{"formula": "CaGe3S4", "sg": "Pm", "case": "point defect Cu_Ca, substitution level 1/4", "xc": "rVV10", "unit-cell parameter a [Å]": 4.141, "unit cell dimension b [Å]": 3.803, "c lattice constant [Å]": 11.33, "mean distance between the dopant and its 6 nearest neighbours [Å]": 2.748, "volumetric strain based on volume per atom [%]": -0.449}
{"formula": "(11-20)-oriented AgCo3Ni2 surface", "sg": "P-6m2", "case": "film thickness 3.8 Å", "xc": "PET-OMat-S (machine-learned potential)", "surface energy γ [J m-2]": 1.9}
{"formula": "(100)-oriented CaNi4Sn6 surface", "sg": "I-42m", "case": "film thickness 10.1 Å", "xc": "SOGGA", "remark": "doubtful: it includes the strain energy of another functional's geometry", "surface energy γ [J m-2]": 1.1}
{"formula": "AlB2LaO6", "sg": "R-3", "xc": "DFT-LDA", "heat of formation [eV atom⁻¹]": -3.2}
{"formula": "C2NbTa", "sg": "P-6m2", "case": "point defect Nb_i×, pure-element reservoirs, 32-atom supercell", "xc": "HSE", "remark": "doubtful: it includes the strain energy of another functional's geometry", "energy of formation [eV]": 4.2}
{"formula": "cadmoselite (CdSe)", "case": "(10-10) surface plane, film thickness 3.7 Å", "xc": "vdW-DF2", "remark": "doubtful: it includes the strain energy of another functional's geometry", "surface energy γ [J m-2]": 0.3}
{"formula": "Ba2Bi2In3", "sg": "C2/m", "xc": "HSE12s", "DOS near EF (about ±0.2 eV) [states/eV per atom]": 0.397}
{"formula": "NiTe", "sg": "R3m", "case": "(11-20) surface, 15.5 Å film", "xc": "HSE", "remark": "doubtful: it includes the strain energy of another functional's geometry", "surface energy γ [J m-2]": 0.3}
{"formula": "Mo3S6Te2Ti", "sg": "P1", "case": "point defect V_S× (site 5 of 6), pure-element reservoirs, 24-atom supercell", "xc": "r2SCAN+D3(BJ)", "energy of formation [eV]": 3.7}
{"formula": "(100)-oriented AlNiTi2 surface", "sg": "I4/mmm", "case": "film thickness 4.1 Å", "xc": "r²SCAN", "surface energy γ [J m-2]": 1.9}
{"formula": "RbKCa2Sb2", "sg": "P4mm", "case": "Sr substituting for Rb, 1 in 4", "xc": "r²SCAN", "net spin magnetisation per cell [μB]": 0.999, "max. atomic spin moment ms [μB]": 0.038}
{"formula": "Fe7Pt6", "sg": "R-3m", "xc": "GGA-PBEsol", "DOS near EF (about ±0.4 eV) [states/eV per atom]": 0.956, "spin polarization around the Fermi energy [%]": 2.08, "VRH shear modulus G [GPa]": 70.51, "Hill-averaged Young's modulus [GPa]": 189.9, "c11 [GPa]": 301.7, "c12 [GPa]": 143.9}